Simulation summary

Crystal, Symmetry, Case, Functional, Result, experimental value
Cd4GeS6, Cc, -, HSE06, theoretical least direct gap 2.45 eV; theoretical band gap with spin-orbit coupling 2.44 eV; density 4.47 g/cm³; energy above competing phases 13 meV/atom, "band gap = 2.49 eV (single crystal, direct, photocurrent quantum yield spectra), band gap = 2.52 eV, density = 4.67 g/cm³ (monoclinic, calculated from X-ray cell)"
HfV3OF17, Pc, -, r2SCAN+U+rVV10, bulk modulus 23 GPa, -
Sr5Ti4NbN10, P4/n, -, r2SCAN+rVV10, surface energy of the lowest termination of the easiest face 0.86 J/m², -
PbCd3Ti4O12, R-3, -, r2SCAN, density 5.95 g/cm³; energy above competing phases 8 meV/atom; cohesive energy 5.48 eV/atom, -
(201)-oriented ErNi4P2 surface, P42/mnm, ISPIN = 1, r2SCAN, work function 4.19 eV, -
Mg5TeSe4, I4/mmm, -, r2SCAN, net moment 0.00 μB/atom, -
ZnGa2SnP4, I-4, -, r2SCAN, shear modulus 50 GPa; Young's modulus 125 GPa, -
CsAgSiTe3, C2/m, -, r2SCAN+rVV10, energy above competing phases 44 meV/atom, -
Zr2TiTe2, I4/mmm, -, r2SCAN+rVV10, net moment 0.00 μB/atom, -
(111)-oriented IrAg27Al4 surface, Pm-3m, slab: large, "learned potential, on a structure that it relaxed and DFT didn't", "adsorption energy of H2O by a learned potential, on a structure that it relaxed and DFT didn't -0.39 eV; adsorption energy of NH3 by a learned potential, on a structure that it relaxed and DFT didn't -1.14 eV; adsorption energy of H2O less that of NH3 by a learned potential, on a structure that it relaxed and DFT didn't 0.75 eV", -
CaCuI, P-3m1, -, r2SCAN, shear modulus 8 GPa; Young's modulus 20 GPa, -
RbScW2O8, P2/c, -, r2SCAN+rVV10, bulk modulus 87 GPa, -
NaNi17CuIn36Sn5, P1, -, r2SCAN, energy of formation -0.17 eV/atom, -
KMn2(PO4)3, P213, -, r2SCAN+U, volume 12.1 Å³/atom, -
(0001)-oriented GeNb4Se8 surface, R3m, -, r2SCAN+rVV10, surface energy 0.24 J/m2, -
RbNbB2O6, Pna21, -, r2SCAN, net moment 0.00 μB/atom, -